Relaxed structures from a DFT study of C on O's site next to Ca on Ga's site in Ga2O3 (C2/m)

They can include metastable forms and reference structures, such as a clean host or a free molecule. Learned potentials proposed many of the starting structures, and made any amorphous part.

A periodic cell (CCaGa67O101, net moment 1 μB), relaxed in HSE06:
170
Lattice="-3.3664 -4.563 -11.2802 -1.3865 -12.168 5.6401 -10.8923 6.084 -5.6401" pbc="T T T"
Ga -13.596 -1.532 -15.254
Ga -13.545 1.513 -15.257
O -13.093 -4.565 -13.496
O -13.105 -1.515 -13.49
O -13.073 1.525 -13.487
Ga -10.202 -3.052 -12.938
Ga -10.178 0.002 -12.936
O -9.208 -4.571 -12.67
O -9.223 -1.536 -12.634
Ga -13.432 -6.086 -12.341
Ga -13.406 -3.034 -12.331
Ga -13.421 0.011 -12.326
O -11.543 -6.092 -11.665
O -11.555 -3.042 -11.655
O -5.4 -4.555 -11.648
O -11.535 -0.003 -11.638
O -13.604 -7.601 -10.95
O -7.454 -6.074 -10.958
O -13.614 -4.571 -10.943
O -7.461 -3.051 -10.906
O -13.595 -1.507 -10.91
Ga -11.741 -10.67 -10.257
Ga -11.719 -4.562 -10.268
Ga -11.712 -7.613 -10.245
Ga -5.571 -6.024 -10.233
Ga -5.538 -3.021 -10.243
Ga -11.713 -1.508 -10.232
Ga -11.718 1.514 -10.221
O -9.823 -4.536 -9.97
O -9.787 -7.606 -9.869
O -3.653 -6.081 -9.917
O -9.809 -1.518 -9.898
O -9.813 1.508 -9.907
Ga -8.804 -9.158 -9.744
Ga -8.804 -6.037 -9.67
Ga -8.814 -3.04 -9.615
Ga -8.813 0 -9.615
O -12.063 -12.179 -9.066
O -12.111 -9.155 -9.13
O -5.894 -7.521 -9.06
O -12.099 -6.069 -9.127
O -5.864 -4.515 -9.088
O -12.073 -3.042 -9.102
O -12.034 3.044 -9.073
O -5.898 -1.529 -9.05
O -12.063 -0.001 -9.045
O -6.474 -10.139 -8.602
C -7.745 -9.682 -8.193
O -8.219 -5.858 -7.982
O -8.346 -12.302 -7.829
O -8.393 -2.992 -7.838
O -8.389 0.01 -7.829
Ga -11.565 -3.065 -7.353
Ga -11.689 -9.169 -7.344
Ga -5.393 -7.573 -7.275
Ga -11.67 -6.087 -7.342
Ga -5.458 -4.543 -7.306
Ga -5.452 -1.521 -7.274
Ga -11.616 0.004 -7.268
Ga -11.58 3.054 -7.306
O -4.474 -12.142 -7.092
O -10.573 -10.628 -7.065
Ga -5.416 -10.6 -7.078
O -10.798 -7.634 -7.106
O -4.404 -9.103 -6.998
O -4.431 -6.04 -7.018
O -10.623 -4.594 -7.044
O -4.452 -3.032 -7.002
O -10.65 -1.523 -6.969
O -10.638 1.519 -6.958
O -10.604 4.573 -7.013
Ca -8.655 -7.68 -6.833
Ga -8.684 -4.553 -6.704
Ga -2.553 -3.051 -6.676
Ga -8.711 -1.506 -6.672
Ga -8.706 1.526 -6.674
Ga -8.693 -13.745 -6.649
Ga -8.618 -10.73 -6.648
O -6.777 -13.711 -5.987
O -12.961 -9.161 -5.984
O -12.961 -6.075 -5.986
O -6.777 -4.516 -6.002
O -6.807 -1.502 -5.998
O -6.817 1.515 -5.975
O -6.612 -7.629 -5.893
O -6.711 -10.72 -5.813
O -8.839 -12.209 -5.254
O -2.707 -4.57 -5.277
O -8.876 -3 -5.276
O -2.702 -1.524 -5.274
O -8.884 0.004 -5.263
O -8.882 3.016 -5.26
O -8.805 -9.3 -5.199
O -8.816 -5.958 -5.248
Ga -13.069 -7.622 -4.602
Ga -6.953 -6.095 -4.602
Ga -6.962 -3.045 -4.604
Ga -6.969 -0.003 -4.583
Ga -6.986 3.032 -4.576
Ga -6.938 -12.175 -4.51
Ga -6.951 -9.142 -4.52
O -5.011 -15.213 -4.271
O -11.146 -7.607 -4.298
O -11.205 -4.554 -4.283
O -5.039 -3.034 -4.265
O -5.05 0.007 -4.268
O -5.003 -12.195 -4.248
O -5.013 -9.147 -4.196
O -5.036 -6.081 -4.233
O -11.26 -1.498 -4.227
O -11.275 1.503 -4.194
Ga -4.013 -13.707 -3.971
Ga -4.026 -10.67 -3.961
Ga -10.182 -9.15 -3.988
Ga -4.05 -7.604 -3.973
Ga -10.172 -6.064 -4.008
Ga -4.056 -4.559 -3.994
Ga -10.221 -3.033 -3.994
Ga -4.056 -1.511 -3.997
Ga -10.219 0.006 -3.974
O -7.323 -7.606 -3.406
O -7.274 -4.554 -3.441
O -7.298 -1.526 -3.441
O -7.312 1.51 -3.423
O -7.28 -10.669 -3.343
O -3.564 -13.701 -2.193
O -3.585 -10.673 -2.187
O -9.78 -9.134 -2.194
O -3.587 -7.602 -2.178
O -9.753 -6.074 -2.219
O -3.545 -4.571 -2.233
O -9.751 -3.031 -2.227
O -3.577 -1.52 -2.23
O -3.586 1.491 -2.201
Ga -6.841 -4.557 -1.676
Ga -6.832 -1.526 -1.674
Ga -6.831 -10.651 -1.589
Ga -6.852 -7.598 -1.642
O -5.85 -6.079 -1.378
O -11.997 -4.539 -1.397
O -5.842 -3.043 -1.368
O -5.84 -12.177 -1.335
O -5.853 -9.114 -1.332
Ga -3.959 -9.154 -1.071
Ga -10.086 -7.6 -1.066
Ga -3.948 -6.071 -1.062
Ga -10.08 -4.556 -1.067
Ga -3.921 -3.031 -1.104
Ga -3.928 -0.016 -1.054
Ga -3.939 -12.192 -1.029
O -2.048 -9.166 -0.428
O -8.215 -7.628 -0.371
O -8.187 -4.551 -0.388
O -2.034 -3.016 -0.371
O -2.044 -6.093 -0.236
O -4.075 -4.536 0.247
O -10.248 -6.096 0.338
O -4.106 -10.631 0.376
O -4.077 -7.568 0.417
Ga -2.181 -7.762 0.858
Ga -2.255 -4.435 1.019
Ga -2.22 -10.697 1.054
O -6.476 -6.113 1.288
O -6.451 -9.128 1.373
Ga -5.454 -10.638 1.674
Ga -5.467 -7.604 1.695
O -2.539 -12.192 2.21
O -2.542 -9.119 2.17
Ga -2.077 -12.157 3.981
Ga -2.112 -9.11 3.96

A periodic cell (CCaGa67O101, charge -2, net moment 1 μB), relaxed in HSE06:
170
Lattice="-3.3664 -4.563 -11.2802 -1.3865 -12.168 5.6401 -10.8923 6.084 -5.6401" pbc="T T T"
Ga -13.581 1.507 -15.255
Ga -13.565 -1.517 -15.245
O -13.091 -4.55 -13.486
O -13.113 -1.528 -13.473
O -13.159 1.475 -13.488
Ga -10.198 -3.031 -12.934
Ga -10.217 0.014 -12.924
O -9.223 -4.558 -12.646
O -9.231 -1.504 -12.627
Ga -13.428 -6.072 -12.323
Ga -13.444 -3.047 -12.317
Ga -13.461 -0.016 -12.304
O -11.545 -6.065 -11.655
O -5.433 -4.575 -11.605
O -11.545 -3.046 -11.639
O -11.554 -0.042 -11.628
O -13.593 -7.593 -10.917
O -7.476 -6.095 -10.933
O -13.605 -4.56 -10.926
O -7.46 -3.036 -10.904
O -13.616 -1.547 -10.909
Ga -11.729 -10.641 -10.218
Ga -11.703 -7.603 -10.221
Ga -5.593 -6.096 -10.236
Ga -11.693 -4.569 -10.232
Ga -5.594 -3.055 -10.223
Ga -11.702 -1.55 -10.229
Ga -11.713 1.481 -10.227
O -9.784 -7.609 -9.922
O -3.672 -6.098 -9.93
O -9.769 -4.556 -9.926
O -9.779 -1.53 -9.898
O -9.767 1.523 -9.886
Ga -8.81 -9.129 -9.62
Ga -8.809 -6.087 -9.624
Ga -8.79 -3.043 -9.603
Ga -8.798 -0.006 -9.611
O -12.088 -12.149 -9.051
O -12.046 -9.123 -9.071
O -5.923 -7.618 -9.079
O -11.971 -6.083 -9.109
O -5.943 -4.59 -9.075
O -12.031 -3.061 -9.073
O -5.891 -1.521 -9.078
O -12.029 -0.062 -9.07
O -12.169 2.779 -8.942
O -8.321 -9.136 -7.856
O -8.313 -6.096 -7.863
O -8.347 -12.169 -7.85
O -8.274 -3.03 -7.848
O -8.316 -0.005 -7.842
Ga -5.446 -10.666 -7.321
Ga -11.601 -9.132 -7.286
Ga -5.467 -7.634 -7.308
Ga -11.568 -6.061 -7.291
Ga -5.471 -4.598 -7.31
Ga -11.576 -3.053 -7.287
Ga -5.424 -1.53 -7.296
Ga -11.569 -0.014 -7.301
Ga -11.582 2.987 -7.259
O -10.505 -4.526 -7.076
O -10.617 4.557 -7.052
O -4.445 -12.171 -7.022
O -10.586 -10.652 -7.014
O -4.464 -9.143 -7.028
O -10.571 -7.625 -7.043
O -4.486 -6.118 -7.016
O -4.499 -3.088 -7.048
O -10.564 -1.526 -7.021
O -10.561 1.488 -6.953
Ga -8.696 -13.679 -6.674
Ga -8.676 -10.651 -6.697
Ga -8.687 -7.61 -6.697
Ga -8.653 -4.562 -6.704
Ga -2.577 -3.071 -6.684
Ga -8.66 -1.524 -6.686
Ga -8.659 1.508 -6.67
O -12.968 -9.302 -6.067
C -13.007 -5.804 -6.101
O -6.792 -13.697 -6.024
O -6.783 -10.672 -6.022
O -6.802 -7.619 -6.013
O -6.792 -4.569 -6
O -6.771 -1.509 -5.998
O -6.782 1.524 -5.99
O -2.932 -1.623 -5.378
O -8.841 -12.18 -5.273
O -8.813 -9.17 -5.294
O -8.813 -6.066 -5.306
O -2.747 -4.635 -5.276
O -8.826 -3.014 -5.278
O -8.827 0.009 -5.268
O -8.856 3.053 -5.258
Ga -6.951 -12.177 -4.605
Ga -6.959 -9.13 -4.606
Ga -6.961 -6.082 -4.603
Ga -6.972 -3.041 -4.591
Ga -6.951 0.016 -4.59
Ga -6.981 3.064 -4.575
Ca -13.137 -7.582 -4.486
O -5.073 -15.24 -4.298
O -5.044 -12.177 -4.31
O -5.064 -9.111 -4.326
O -5.065 -6.087 -4.272
O -11.151 -1.496 -4.278
O -11.183 1.529 -4.258
O -10.971 -7.6 -4.208
O -11.114 -4.539 -4.185
O -5.094 -3.074 -4.236
O -5.065 0.029 -4.242
Ga -4.081 -13.717 -4.028
Ga -4.083 -10.636 -4.018
Ga -10.112 -9.145 -3.951
Ga -4.074 -7.605 -3.978
Ga -10.107 -6.048 -3.956
Ga -4.062 -4.569 -3.974
Ga -10.166 -3.015 -3.968
Ga -4.122 -1.529 -4.003
Ga -10.178 0.019 -3.98
O -7.285 -10.651 -3.442
O -7.329 -7.603 -3.449
O -7.336 -4.566 -3.435
O -7.298 -1.508 -3.437
O -7.317 1.535 -3.421
O -3.651 -13.772 -2.272
O -3.709 -10.579 -2.255
O -9.691 -9.145 -2.162
O -3.652 -7.585 -2.207
O -9.685 -6.064 -2.159
O -3.666 -4.576 -2.19
O -9.69 -3.011 -2.193
O -3.632 -1.529 -2.222
O -3.682 1.544 -2.176
Ga -6.821 -10.637 -1.659
Ga -6.887 -7.586 -1.666
Ga -6.86 -4.55 -1.665
Ga -6.844 -1.51 -1.665
O -5.842 -12.161 -1.393
O -5.898 -9.087 -1.378
O -5.894 -6.074 -1.369
O -5.87 -3.035 -1.371
O -11.952 -4.532 -1.308
Ga -3.915 -12.217 -1.114
Ga -3.949 -3.044 -1.056
Ga -3.935 -0.002 -1.065
Ga -3.96 -9.12 -1.029
Ga -10.085 -7.597 -1.046
Ga -3.967 -6.085 -1.037
Ga -10.054 -4.538 -1.04
O -2.048 -8.972 -0.416
O -2.036 -6.045 -0.381
O -8.204 -7.589 -0.341
O -8.183 -4.546 -0.345
O -2.054 -3.045 -0.346
O -4.196 -10.43 0.404
O -4.118 -7.532 0.365
O -10.252 -6.084 0.38
O -4.108 -4.558 0.363
Ga -2.185 -7.59 1.003
Ga -2.21 -4.565 1.032
Ga -2.235 -10.657 1.075
O -6.488 -9.084 1.416
O -6.448 -6.075 1.383
Ga -5.469 -10.605 1.678
Ga -5.45 -7.594 1.655
O -2.491 -9.073 2.183
O -2.53 -6.08 2.187
O -2.742 -11.919 2.415
Ga -2.075 -9.13 3.956
Ga -2.08 -12.123 4.056

A periodic cell (CCaGa67O101, net moment 1 μB), relaxed in DD-r2SCAN (26.5% exact exchange):
170
Lattice="-3.3153 -4.5262 -11.2031 -1.3831 -12.0698 5.6015 -10.7797 6.0349 -5.6015" pbc="T T T"
Ga -13.435 -1.519 -15.151
Ga -13.387 1.501 -15.153
O -12.936 -4.527 -13.403
O -12.949 -1.501 -13.399
O -12.918 1.515 -13.396
Ga -10.087 -3.026 -12.851
Ga -10.062 0.004 -12.849
O -9.097 -4.533 -12.586
O -9.111 -1.522 -12.551
Ga -13.28 -6.037 -12.256
Ga -13.256 -3.007 -12.247
Ga -13.27 0.012 -12.243
O -11.411 -6.042 -11.58
O -5.326 -4.518 -11.566
O -11.422 -3.014 -11.571
O -11.402 -0.001 -11.557
O -13.459 -7.539 -10.878
O -7.367 -6.025 -10.886
O -13.469 -4.531 -10.872
O -7.373 -3.027 -10.835
O -13.45 -1.492 -10.84
Ga -11.616 -10.583 -10.19
Ga -11.588 -7.549 -10.174
Ga -5.502 -5.979 -10.164
Ga -11.594 -4.522 -10.197
Ga -5.47 -2.998 -10.172
Ga -11.585 -1.495 -10.163
Ga -11.591 1.504 -10.151
O -9.716 -4.496 -9.899
O -9.682 -7.54 -9.797
O -3.604 -6.032 -9.847
O -9.7 -1.505 -9.828
O -9.704 1.497 -9.838
Ga -8.708 -9.081 -9.688
Ga -8.702 -5.985 -9.607
Ga -8.707 -3.014 -9.548
Ga -8.707 0.001 -9.55
O -11.988 -9.08 -9.068
O -11.979 -6.016 -9.064
O -11.941 -12.078 -9.005
O -5.831 -7.462 -8.996
O -5.798 -4.479 -9.027
O -11.952 -3.015 -9.038
O -5.834 -1.517 -8.989
O -11.939 0 -8.984
O -11.913 3.021 -9.01
O -6.379 -10.081 -8.574
C -7.651 -9.604 -8.147
O -8.117 -5.799 -7.932
O -8.247 -12.2 -7.778
O -8.291 -2.965 -7.784
O -8.287 0.012 -7.778
Ga -11.573 -9.097 -7.294
Ga -11.556 -6.032 -7.291
Ga -5.401 -4.506 -7.258
Ga -11.451 -3.036 -7.3
Ga -11.465 3.03 -7.255
Ga -5.33 -7.509 -7.227
Ga -5.393 -1.507 -7.226
Ga -11.502 0.007 -7.218
O -10.692 -7.569 -7.057
O -4.413 -12.048 -7.042
O -10.454 -10.54 -7.022
Ga -5.35 -10.517 -7.044
O -4.348 -9.028 -6.954
O -4.374 -5.988 -6.973
O -10.509 -4.553 -6.998
O -4.397 -3.007 -6.957
O -10.49 4.536 -6.968
O -10.536 -1.507 -6.924
O -10.523 1.507 -6.914
Ca -8.56 -7.62 -6.804
Ga -8.591 -4.512 -6.655
Ga -8.597 -13.632 -6.604
Ga -8.52 -10.645 -6.603
Ga -2.516 -3.025 -6.629
Ga -8.616 -1.491 -6.626
Ga -8.611 1.515 -6.631
O -6.7 -4.478 -5.957
O -6.73 -1.488 -5.953
O -6.699 -13.599 -5.942
O -12.826 -9.087 -5.939
O -6.535 -7.568 -5.852
O -12.827 -6.022 -5.94
O -6.74 1.505 -5.934
O -6.632 -10.637 -5.782
O -8.748 -12.111 -5.223
O -8.712 -9.229 -5.174
O -8.727 -5.91 -5.22
O -2.675 -4.533 -5.244
O -8.786 -2.974 -5.243
O -2.671 -1.511 -5.241
O -8.792 0.006 -5.231
O -8.791 2.994 -5.23
Ga -12.94 -7.558 -4.571
Ga -6.882 -6.045 -4.574
Ga -6.891 -3.019 -4.573
Ga -6.898 -0.001 -4.554
Ga -6.864 -12.078 -4.484
Ga -6.875 -9.068 -4.496
Ga -6.914 3.009 -4.548
O -11.037 -7.545 -4.265
O -11.094 -4.516 -4.251
O -4.958 -15.089 -4.24
O -4.949 -12.096 -4.214
O -4.959 -9.072 -4.165
O -4.984 -6.03 -4.201
O -4.987 -3.007 -4.232
O -11.147 -1.483 -4.193
O -4.997 0.008 -4.236
O -11.16 1.491 -4.163
Ga -10.074 -9.074 -3.965
Ga -10.066 -6.015 -3.982
Ga -4.007 -4.521 -3.967
Ga -10.113 -3.007 -3.965
Ga -4.006 -1.497 -3.968
Ga -3.962 -13.597 -3.942
Ga -3.975 -10.583 -3.934
Ga -4 -7.541 -3.946
Ga -10.108 0.007 -3.946
O -7.257 -7.544 -3.386
O -7.209 -4.516 -3.418
O -7.232 -1.512 -3.417
O -7.245 1.5 -3.401
O -7.21 -10.583 -3.326
O -3.517 -13.589 -2.177
O -3.539 -10.584 -2.171
O -9.675 -9.06 -2.184
O -3.54 -7.539 -2.164
O -9.648 -6.024 -2.206
O -3.498 -4.532 -2.219
O -9.644 -3.006 -2.212
O -3.531 -1.506 -2.215
O -3.54 1.481 -2.187
Ga -6.779 -4.52 -1.667
Ga -6.769 -1.513 -1.663
Ga -6.768 -10.563 -1.582
Ga -6.789 -7.535 -1.635
O -5.791 -6.029 -1.373
O -11.879 -4.503 -1.39
O -5.782 -3.018 -1.362
O -5.781 -12.077 -1.33
O -5.793 -9.038 -1.327
Ga -3.917 -9.077 -1.062
Ga -9.987 -7.538 -1.061
Ga -3.907 -6.02 -1.056
Ga -9.981 -4.519 -1.06
Ga -3.879 -3.006 -1.096
Ga -3.899 -12.091 -1.021
Ga -3.887 -0.014 -1.046
O -2.026 -9.088 -0.416
O -8.134 -7.565 -0.368
O -8.106 -4.514 -0.381
O -2.012 -2.993 -0.361
O -2.024 -6.041 -0.233
O -4.042 -4.498 0.241
O -10.155 -6.045 0.33
O -4.071 -10.543 0.37
O -4.044 -7.506 0.409
Ga -2.167 -7.69 0.863
Ga -2.203 -10.606 1.046
Ga -2.239 -4.408 1.02
O -6.42 -6.064 1.279
O -6.396 -9.054 1.364
Ga -5.401 -10.551 1.663
Ga -5.416 -7.543 1.68
O -2.527 -12.091 2.194
O -2.53 -9.042 2.158
Ga -2.102 -9.037 3.935
Ga -2.069 -12.058 3.953

A periodic cell (CCaGa67O101, charge -2, net moment 1 μB), relaxed in DD-r2SCAN (26.5% exact exchange):
170
Lattice="-3.3153 -4.5262 -11.2031 -1.3831 -12.0698 5.6015 -10.7797 6.0349 -5.6015" pbc="T T T"
Ga -13.417 1.495 -15.153
Ga -13.403 -1.504 -15.142
O -12.933 -4.515 -13.394
O -12.954 -1.517 -13.383
O -12.999 1.461 -13.398
Ga -10.08 -3.007 -12.847
Ga -10.1 0.014 -12.838
O -9.109 -4.522 -12.562
O -9.118 -1.491 -12.543
Ga -13.275 -6.024 -12.238
Ga -13.29 -3.023 -12.233
Ga -13.307 -0.018 -12.222
O -11.41 -6.018 -11.571
O -11.41 -3.023 -11.557
O -5.356 -4.538 -11.524
O -11.419 -0.043 -11.547
O -7.386 -6.046 -10.862
O -13.456 -4.526 -10.854
O -13.444 -7.532 -10.846
O -7.371 -3.012 -10.831
O -13.467 -1.537 -10.84
Ga -11.598 -10.556 -10.15
Ga -11.573 -7.543 -10.152
Ga -5.521 -6.047 -10.167
Ga -11.564 -4.534 -10.162
Ga -5.522 -3.03 -10.154
Ga -11.573 -1.54 -10.16
Ga -11.584 1.467 -10.16
O -9.673 -7.55 -9.852
O -3.619 -6.048 -9.863
O -9.659 -4.521 -9.855
O -9.67 -1.519 -9.827
O -9.658 1.509 -9.817
Ga -8.702 -9.057 -9.553
Ga -8.701 -6.039 -9.559
Ga -8.683 -3.021 -9.535
Ga -8.692 -0.008 -9.545
O -11.962 -12.053 -8.991
O -11.922 -9.052 -9.008
O -5.854 -7.556 -9.017
O -11.847 -6.035 -9.046
O -5.875 -4.553 -9.014
O -11.908 -3.038 -9.01
O -5.824 -1.509 -9.014
O -11.906 -0.064 -9.009
O -12.05 2.747 -8.879
O -8.244 -12.072 -7.796
O -8.213 -9.064 -7.803
O -8.206 -6.048 -7.81
O -8.17 -3.006 -7.794
O -8.214 -0.006 -7.789
Ga -5.383 -10.582 -7.271
Ga -5.403 -7.575 -7.259
Ga -5.408 -4.564 -7.261
Ga -11.451 -0.015 -7.253
Ga -11.479 -9.057 -7.237
Ga -11.438 -6.017 -7.243
Ga -11.456 -3.031 -7.237
Ga -5.359 -1.519 -7.245
Ga -11.462 2.962 -7.21
O -4.386 -12.075 -6.976
O -10.468 -10.566 -6.97
O -4.403 -9.071 -6.982
O -10.446 -7.568 -7.005
O -4.425 -6.071 -6.973
O -10.386 -4.491 -7.035
O -4.439 -3.066 -7.005
O -10.448 -1.515 -6.976
O -10.5 4.52 -7.014
O -10.445 1.474 -6.91
Ga -8.578 -10.565 -6.652
Ga -8.584 -7.55 -6.651
Ga -8.552 -4.526 -6.658
Ga -8.599 -13.568 -6.627
Ga -2.536 -3.048 -6.639
Ga -8.562 -1.513 -6.64
Ga -8.562 1.496 -6.624
C -12.862 -5.766 -6.055
O -6.713 -13.587 -5.978
O -6.702 -10.587 -5.976
O -12.829 -9.229 -6.022
O -6.72 -7.557 -5.968
O -6.71 -4.532 -5.955
O -6.69 -1.498 -5.952
O -6.702 1.512 -5.945
O -8.719 -9.097 -5.263
O -8.72 -6.016 -5.275
O -2.899 -1.611 -5.346
O -8.749 -12.082 -5.239
O -2.711 -4.599 -5.247
O -8.733 -2.99 -5.246
O -8.734 0.007 -5.236
O -8.764 3.028 -5.229
Ga -6.877 -12.079 -4.572
Ga -6.882 -9.058 -4.575
Ga -6.884 -6.034 -4.573
Ga -6.895 -3.017 -4.56
Ga -6.876 0.015 -4.559
Ga -6.904 3.037 -4.547
Ca -13.004 -7.519 -4.448
O -5.017 -15.118 -4.269
O -4.988 -12.079 -4.279
O -5.006 -9.038 -4.293
O -10.851 -7.54 -4.181
O -5.006 -6.039 -4.24
O -5.036 -3.051 -4.203
O -11.039 -1.482 -4.247
O -5.008 0.028 -4.208
O -11.069 1.517 -4.228
O -11.003 -4.498 -4.149
Ga -4.029 -13.606 -4.002
Ga -4.029 -10.552 -3.989
Ga -4.018 -7.544 -3.951
Ga -4.068 -1.517 -3.972
Ga -10.067 0.02 -3.953
Ga -10 -9.076 -3.925
Ga -9.998 -5.995 -3.931
Ga -4.005 -4.533 -3.946
Ga -10.054 -2.987 -3.94
O -7.215 -10.564 -3.417
O -7.258 -7.542 -3.427
O -7.265 -4.53 -3.411
O -7.227 -1.498 -3.413
O -7.247 1.521 -3.398
O -3.607 -13.663 -2.258
O -3.661 -10.495 -2.239
O -3.601 -7.525 -2.193
O -3.619 -4.541 -2.174
O -9.581 -2.987 -2.178
O -3.582 -1.517 -2.206
O -3.637 1.533 -2.159
O -9.585 -9.072 -2.149
O -9.579 -6.015 -2.147
Ga -6.822 -7.525 -1.657
Ga -6.793 -4.514 -1.654
Ga -6.778 -1.499 -1.653
Ga -6.754 -10.551 -1.647
O -5.78 -12.063 -1.386
O -5.834 -9.012 -1.373
O -5.831 -6.026 -1.362
O -5.807 -3.011 -1.364
O -11.831 -4.495 -1.302
Ga -3.871 -12.12 -1.105
Ga -3.891 -0.002 -1.056
Ga -3.917 -9.046 -1.023
Ga -9.983 -7.537 -1.042
Ga -3.923 -6.037 -1.029
Ga -9.951 -4.503 -1.034
Ga -3.905 -3.02 -1.049
O -2.021 -8.905 -0.406
O -2.011 -5.997 -0.375
O -8.121 -7.529 -0.336
O -8.098 -4.511 -0.34
O -2.028 -3.021 -0.342
O -4.157 -10.347 0.395
O -4.078 -7.472 0.359
O -10.155 -6.037 0.37
O -4.069 -4.521 0.358
Ga -2.166 -7.527 0.997
Ga -2.189 -4.528 1.025
Ga -2.212 -10.565 1.063
O -6.427 -9.014 1.41
O -6.388 -6.028 1.377
Ga -5.393 -7.535 1.644
Ga -5.409 -10.522 1.669
O -2.48 -8.996 2.169
O -2.514 -6.03 2.173
O -2.731 -11.809 2.401
Ga -2.066 -9.057 3.928
Ga -2.069 -12.025 4.028

A periodic cell (CCaGa67O101, net moment 1 μB), relaxed in r2SCAN:
170
Lattice="-3.3555 -4.5596 -11.2827 -1.3864 -12.1589 5.6413 -10.8701 6.0794 -5.6413" pbc="T T T"
Ga -13.558 -1.53 -15.256
Ga -13.509 1.513 -15.259
O -13.044 -4.561 -13.499
O -13.057 -1.512 -13.494
O -13.027 1.526 -13.49
Ga -10.182 -3.048 -12.945
Ga -10.158 0.005 -12.943
O -9.183 -4.565 -12.677
O -9.199 -1.533 -12.642
Ga -13.397 -6.081 -12.345
Ga -13.374 -3.03 -12.335
Ga -13.389 0.012 -12.331
O -11.513 -6.086 -11.66
O -11.524 -3.036 -11.651
O -5.381 -4.55 -11.646
O -11.505 -0.001 -11.636
O -13.577 -7.595 -10.958
O -7.439 -6.07 -10.965
O -13.588 -4.564 -10.952
O -7.445 -3.049 -10.914
O -13.569 -1.504 -10.92
Ga -11.718 -10.66 -10.262
Ga -11.696 -4.556 -10.267
Ga -11.689 -7.605 -10.247
Ga -5.556 -6.023 -10.236
Ga -5.524 -3.02 -10.244
Ga -11.688 -1.506 -10.234
Ga -11.694 1.515 -10.222
O -9.803 -4.529 -9.967
O -9.769 -7.596 -9.862
O -3.644 -6.075 -9.915
O -9.788 -1.516 -9.896
O -9.793 1.51 -9.906
Ga -8.784 -9.147 -9.746
Ga -8.78 -6.028 -9.671
Ga -8.788 -3.035 -9.614
Ga -8.787 0.002 -9.617
O -12.054 -12.167 -9.07
O -12.101 -9.146 -9.132
O -5.896 -7.518 -9.062
O -12.091 -6.062 -9.129
O -5.862 -4.512 -9.092
O -12.066 -3.037 -9.102
O -5.901 -1.528 -9.053
O -12.028 3.043 -9.075
O -12.052 0 -9.049
O -6.447 -10.155 -8.628
C -7.724 -9.675 -8.2
O -8.181 -5.847 -7.985
O -8.311 -12.292 -7.833
O -8.355 -2.989 -7.839
O -8.352 0.011 -7.834
Ga -11.549 -3.06 -7.355
Ga -11.671 -9.162 -7.347
Ga -5.383 -7.565 -7.28
Ga -11.653 -6.079 -7.345
Ga -5.452 -4.539 -7.312
Ga -5.444 -1.518 -7.279
Ga -11.598 0.006 -7.273
Ga -11.562 3.052 -7.31
O -4.454 -12.139 -7.096
O -10.546 -10.617 -7.073
Ga -5.398 -10.597 -7.089
O -10.778 -7.625 -7.105
O -10.599 -4.588 -7.05
O -4.391 -9.095 -7.008
O -4.418 -6.033 -7.025
O -4.44 -3.029 -7.009
O -10.626 -1.52 -6.975
O -10.613 1.518 -6.966
O -10.58 4.57 -7.021
Ca -8.634 -7.679 -6.856
Ga -8.673 -13.732 -6.652
Ga -8.595 -10.72 -6.654
Ga -8.666 -4.548 -6.705
Ga -2.545 -3.047 -6.677
Ga -8.691 -1.503 -6.676
Ga -8.686 1.526 -6.68
O -6.759 -13.697 -5.981
O -12.932 -9.153 -5.979
O -12.932 -6.068 -5.981
O -6.76 -4.514 -5.998
O -6.79 -1.5 -5.993
O -6.799 1.516 -5.974
O -6.596 -7.625 -5.894
O -6.691 -10.713 -5.819
O -8.823 -12.198 -5.263
O -8.802 -5.961 -5.263
O -2.704 -4.566 -5.284
O -8.861 -2.999 -5.284
O -2.699 -1.522 -5.28
O -8.867 0.005 -5.272
O -8.865 3.017 -5.27
O -8.787 -9.29 -5.212
Ga -13.046 -7.614 -4.602
Ga -6.942 -6.09 -4.607
Ga -6.95 -3.041 -4.604
Ga -6.956 -0.001 -4.585
Ga -6.974 3.032 -4.579
Ga -6.923 -12.167 -4.514
Ga -6.937 -9.134 -4.526
O -5.001 -15.199 -4.268
O -11.128 -7.6 -4.292
O -11.184 -4.551 -4.28
O -5.032 -3.03 -4.26
O -5.042 0.008 -4.264
O -4.993 -12.185 -4.244
O -5.004 -9.139 -4.194
O -5.029 -6.075 -4.23
O -11.237 -1.495 -4.222
O -11.25 1.503 -4.191
Ga -3.997 -13.696 -3.968
Ga -4.012 -10.66 -3.959
Ga -10.156 -9.14 -3.991
Ga -4.036 -7.596 -3.972
Ga -10.147 -6.06 -4.009
Ga -4.043 -4.555 -3.993
Ga -10.196 -3.031 -3.991
Ga -4.042 -1.509 -3.994
Ga -10.191 0.007 -3.973
O -7.326 -7.599 -3.412
O -7.279 -4.55 -3.443
O -7.301 -1.523 -3.442
O -7.315 1.511 -3.425
O -7.28 -10.66 -3.349
O -3.539 -13.689 -2.192
O -3.561 -10.661 -2.186
O -9.743 -9.127 -2.199
O -3.562 -7.594 -2.179
O -9.716 -6.069 -2.221
O -3.52 -4.566 -2.235
O -9.712 -3.029 -2.228
O -3.553 -1.517 -2.23
O -3.561 1.493 -2.201
Ga -6.833 -4.553 -1.681
Ga -6.823 -1.523 -1.677
Ga -6.822 -10.641 -1.596
Ga -6.844 -7.59 -1.649
O -5.837 -6.074 -1.385
O -11.972 -4.536 -1.402
O -5.829 -3.04 -1.372
O -5.827 -12.166 -1.342
O -5.84 -9.104 -1.339
Ga -3.949 -9.142 -1.07
Ga -10.065 -7.594 -1.07
Ga -3.939 -6.064 -1.064
Ga -10.059 -4.553 -1.069
Ga -3.911 -3.028 -1.105
Ga -3.918 -0.013 -1.055
Ga -3.931 -12.179 -1.029
O -2.041 -9.156 -0.416
O -8.197 -7.621 -0.368
O -8.168 -4.548 -0.382
O -2.027 -3.013 -0.364
O -2.039 -6.085 -0.233
O -4.073 -4.53 0.242
O -10.234 -6.09 0.33
O -4.103 -10.621 0.37
O -4.075 -7.561 0.41
Ga -2.182 -7.746 0.871
Ga -2.251 -4.44 1.023
Ga -2.218 -10.684 1.054
O -6.467 -6.107 1.29
O -6.443 -9.121 1.376
Ga -5.44 -10.63 1.677
Ga -5.457 -7.599 1.695
O -2.554 -12.18 2.209
O -2.555 -9.109 2.173
Ga -2.079 -12.147 3.978
Ga -2.114 -9.105 3.961
